HSE06 run on ordered Cd₀.₂Hg₀.₄Zn₀.₄Se (I4̄m2, No. 119), (100) face, d_slab = 8.3 Å finished: surface energy γ = 0.24 J/m2
r2SCAN run on HfPt₅Pb₂ (I4/mmm, No. 139) finished: volume per atom = 18.3 Å3/atom
PBEsol run on Co₃Pt₂Al, (110) thin film, ~8 Å slab cut parallel to {110} of the tetragonal parent structure, with Cu occupying the outermost Al sites finished: net magnetic moment μ = 0.91 Bohr magnetons per atom
r2SCAN run on Fe₃Ni (R3̄m, No. 166), neutral V_Fe, 32-atom cell, Ni-rich growth conditions finished: ΔE_f = 1.93 eV
optB86b-vdW run on IrB (P6̄m2, No. 187), (112̄0) face, d_slab = 4.5 Å finished: DOS within ~0.2 eV of E_F = 0.635 states/eV per atom
LAK run on HfVMn₄ (F4̄3m, No. 216), neutral v_Hf, 24-atom supercell (remark: doubtful) finished: DOS within ~0.4 eV of E_F = 0.854 states/eV per atom, DOS spin polarization near E_F = -26.99 %, total spin magnetic moment of the cell = 37.21 μ_B, largest on-site spin moment = 3.253 μ_B
r2SCAN run on MoRu7 (P-6m2), (11-20) surface, 4.1 Å film finished: theoretical bandgap = 0.00 eV
PBEsol run on Hf₆BGe₂ (P31m, No. 157), Sc_Hf (14-fold site), substituted fraction x = 1/18 finished: substitutional energy = 0.35 eV
HISS run on SrSn₂Se₃ (Pmc2₁, No. 26), (110) face, d_slab = 11.3 Å finished: CBM depth below vacuum = 3.16 eV
PBEsol+SOC run on CaLu2O4 (Fd-3m), neutral Lu vacancy, 28-atom cell finished: total spin magnetic moment of the cell = 2.922 μ_B, largest on-site spin moment = 0.341 μ_B, maximum absolute local orbital moment = 0.062 μ_B
PBEsol run on Ta₄CN (C2/m, No. 12), neutral Nᵢ, 36-atom cell, chemical potentials of the pure elements finished: ΔE_f = -1.34 eV
SevenNet-0 (machine-learned potential) run on CdSnAsP (I2₁2₁2₁, No. 24) finished: arithmetic mean of the Voigt and Reuss shear moduli = 15.54 GPa, VRH-averaged elastic modulus E = 42.27 GPa, max. Γ phonon freq. (computed cell) = 291.7 cm^-1, alloy formation enthalpy from the P4̄m2 parent compounds CdSnAs₂ and CdSnP₂ = -4.826 meV atom⁻¹, Poisson's ratio (Hill) = 0.360, longitudinal sound velocity v_l (polycrystalline) = 3.746 km/s